Computed values

According to r2SCAN, Cu2IrLa2 [C2/m] has a DOS at the Fermi level of 0.68 per eV per atom.

At the r2SCAN level, Sr2Pd3InAs4 [P-4m2] shows a DOS at the Fermi level of 0.44 per eV per atom.

According to r2SCAN+rVV10, GaHg2Cl [P21/m] has a DOS at the Fermi level of 0.11 per eV per atom.

At the r2SCAN level, Cu2GaSe3 [Cc] shows a DOS at the Fermi level of 0.47 per eV per atom.

At the r2SCAN level, PtU2C2 [I4/mmm] shows a DOS at the Fermi level of 0.63 per eV per atom.

At the r2SCAN level, TiPd2Ag [P4/mmm] shows a DOS at the Fermi level of 0.57 per eV per atom.

At the r2SCAN level, Ca3La2Au2 [C2/m] shows a DOS at the Fermi level of 0.78 per eV per atom.

At the r2SCAN level, Ba2Pt3SnO12 [Cm] shows a DOS at the Fermi level of 0.26 per eV per atom.

According to r2SCAN+rVV10, NbAg2F8 [C2/m] has a DOS at the Fermi level of 0.11 per eV per atom.

At the r2SCAN level, IrNiZr2 [P21/m] shows a DOS at the Fermi level of 0.75 per eV per atom.

According to r2SCAN, SnIn2Au2Ag7 [Imm2] has a DOS at the Fermi level of 0.25 per eV per atom.

At the r2SCAN level, Ga3Ni2Mg [Cmcm] shows a DOS at the Fermi level of 0.40 per eV per atom.

At the r2SCAN level, Ga4Ni6Sr [P-6m2] shows a DOS at the Fermi level of 0.54 per eV per atom.

According to r2SCAN, PbMg2 [Pnma] has a DOS at the Fermi level of 0.23 per eV per atom.

At the r2SCAN+rVV10 level, SnLa3N [P63/mmc] shows a DOS at the Fermi level of 0.62 per eV per atom.

According to r2SCAN, UPa3Ce4N8 [R-3m] has a DOS at the Fermi level of 0.63 per eV per atom.

According to r2SCAN, MnNiSi [Pnma] has a DOS at the Fermi level of 0.24 per eV per atom.

According to r2SCAN, CaRh2IrC [P4/mmm] has a DOS at the Fermi level of 0.68 per eV per atom.

At the r2SCAN level, YAu4Sn [P6/mmm] shows a DOS at the Fermi level of 0.40 per eV per atom.

According to r2SCAN, CuAgSe3 [C2/c] has a DOS at the Fermi level of 0.39 per eV per atom.

At the r2SCAN+rVV10 level, Zr4BaSe8 [R-3m] shows a DOS at the Fermi level of 0.36 per eV per atom.

According to r2SCAN, ordered Zr0.5Ti0.5Co [P4/mmm] has a DOS at the Fermi level of 0.57 per eV per atom.

According to r2SCAN+rVV10, InScRbTe3 [P21/m] has a DOS at the Fermi level of 0.34 per eV per atom.

At the r2SCAN level, Pt14AuIn [Amm2] shows a DOS at the Fermi level of 1.38 per eV per atom.

According to r2SCAN, Pt2YB [P6222] has a DOS at the Fermi level of 0.20 per eV per atom.

At the r2SCAN level, ZnPtYGe2 [I-4m2] shows a DOS at the Fermi level of 0.20 per eV per atom.

At the r2SCAN level, Ca6Si2ON [Fm-3m] shows a DOS at the Fermi level of 0.49 per eV per atom.

At the r2SCAN level, In2Cu4MnTi [P4/mmm] shows a DOS at the Fermi level of 0.40 per eV per atom.

At the r2SCAN level, Sn3InCu4La2 [P-4m2] shows a DOS at the Fermi level of 0.38 per eV per atom.

At the r2SCAN level, SnAuPd4 [C2/m] shows a DOS at the Fermi level of 0.38 per eV per atom.

According to r2SCAN, Ba6Rh2PtAg [R3] has a DOS at the Fermi level of 0.71 per eV per atom.

At the r2SCAN level, AuMn2C [P63/mmc] shows a DOS at the Fermi level of 0.36 per eV per atom.